Compound	Symmetry	System	Theory	Remark	Result
Zr₃AlC₂ MAX phase	P6₃/mmc	substitutional Ga impurity at the Al site, 1 in 6	SevenNet-0 (machine-learned potential)	-	substitution energy -0.3 eV
cesium diiodobromide	Pnma	(001) facet, 4.8 Å film	HSEsol	doubtful: it includes the strain energy of another functional's geometry	surface energy 0.1 J/m2